1. TaWMo2 (space group No. 44): TM calculated band gap 0.00 eV
2. Ca2AgIn (space group Fm-3m): v2-sregTM calculated band gap 0.00 eV
3. RuRhPtAl3 (space group No. 38), (010) facet, 6.2 Å slab: HSE06 calculated band gap 0.00 eV
4. CrRh2Te4 (space group No. 12), (110) facet, 11.3 Å slab: HSE06 calculated band gap 0.00 eV
5. L21 HfPd2Sn: HISS calculated band gap 0.00 eV
6. ZnTiN2 (space group Pna21), (010) surface, 16.2 Å film: HSE06 calculated band gap 2.98 eV
7. Cs3TcO4 (space group No. 121): HSE06 calculated band gap 2.16 eV
8. Sr2PdCuAs2 (space group No. 187), (11-20) facet, 4.2 Å slab: HSE06 calculated band gap 0.00 eV